DFT results

Crystal & Space group & Method & Remark & Result & observed \\
\hline
CuGePSe & Pca2$_1$, #29 & DFT-r2SCAN & - & density 5.04 g/cm³; energy above competing phases 4 meV/atom; cohesive energy 3.64 eV/atom & - \\
Pt$_3$In$_4$ & R$\bar{3}$m, #166 & DFT-r2SCAN & - & density 11.75 g/cm³; energy above competing phases 62 meV/atom; cohesive energy 4.36 eV/atom; states at Fermi level 0.48 per eV per atom & - \\
K$_2$NaAs & P6$_3$/mmc, #194 & r²SCAN+rVV10 & - & shear modulus 12 GPa; Young's modulus 30 GPa & - \\
LaAsTe & Pnma & DFT-r2SCAN & - & formation energy -1.50 eV/atom & - \\
Fe$_5$(PO$_4$)$_4$ & P$\bar{1}$, #2 & r²SCAN+U & - & shear modulus 44 GPa; Young's modulus 111 GPa & - \\
Cd$_2$ZnS$_3$ & Imm2, #44 & AMSET (on r²SCAN's bands) & - & mobility of electrons in the cell 269.3 cm²/(V s); mobility of holes in the cell 22.9 cm²/(V s) & - \\
iron(II) oxide (FeO) & C2/m, #12 & DFT-HSE06 & - & calculated least direct gap 2.29 eV; density 5.85 g/cm³; energy above competing phases -11 meV/atom & FeO (Fm-3m): density 5900 kg/m³ (293 K) \\
cubic manganese hexafluorozirconate & - & DFT-r2SCAN & the magnetic order is undecided & net magnetic moment 0.62 μB/atom & - \\
Rb$_2$K$_2$OI$_2$ & I4/mmm, #139 & r²SCAN+rVV10 & - & formation energy -1.53 eV/atom & - \\
Sr$_5$Bi$_2$Se$_2$S$_6$ & P$\bar{3}$m1, #164 & DFT-HSE06 & - & calculated band gap 1.38 eV & - \\
ZrNiIr & P6$_3$/mmc, #194 & DFT-r2SCAN & - & density 12.66 g/cm³; energy above competing phases -11 meV/atom; cohesive energy 6.53 eV/atom; states at Fermi level 0.53 per eV per atom & - \\
ordered Mg$_{0.8}$Cd$_{0.2}$O & C2/m, #12 & DFT-r2SCAN & - & shear modulus 103 GPa; Young's modulus 254 GPa & - \\